Computed values

formula	method	distance to the nearest Ru atom (at its lowest site) [Å]	height above the clean surface's outermost atom (at its lowest site) [Å]	Bader charge (at its lowest site) [e]	magnitude of its Hirshfeld spin moment (at its lowest site) [μB]
lone Nb ad-atom on Ru(101̄0)	PBEsol	2.47	1.40	0.85	0.00